Simulation summary

We ran GGA-PBE on the praseodymium nickel iodide Pr₂Ni₂I (P6₃/mmc) and found that its enthalpy of formation is -0.74 eV/atom.
We ran MACE-MPA-0 (machine-learned potential) on 1T-TiTe2 (P-3m1) (remark: doubtful: it includes the strain energy of another functional's geometry) and found that its enthalpy of formation is -0.72 eV/atom. Experimentally, TiTe2 (P-3m1) has a formation enthalpy of -50.9 kcal/mol.
When Ta2O5 (Pmmn) is calculated with SevenNet-l3i5 (machine-learned potential), the enthalpy of formation is -2.84 eV/atom. Measurements on Ta2O5 (β, orthorhombic) find a formation enthalpy of -2047.3 kJ/mol.
We ran GGA-PBEsol on ordered Na₀.₂₅Li₁.₇₅O (P4̄3m) and found that its enthalpy of formation is -1.75 eV/atom.